DFT results

monoclinic La$_5$Zn$_2$Sn$_5$ [C2/m] by DFT (r2SCAN) => ⟨V$_{Bader}$⟩(La) 25.5 Å^3, ⟨V$_{Bader}$⟩(Zn) 20.8 Å^3, ⟨V$_{Bader}$⟩(Sn) 36.6 Å^3
tetragonal Tl3UF8 [I4/mmm, #139] by r²SCAN+U => ⟨V$_{Bader}$⟩(Tl) 29.6 Å^3, ⟨V$_{Bader}$⟩(U) 14.6 Å^3, ⟨V$_{Bader}$⟩(F) 15.0 Å^3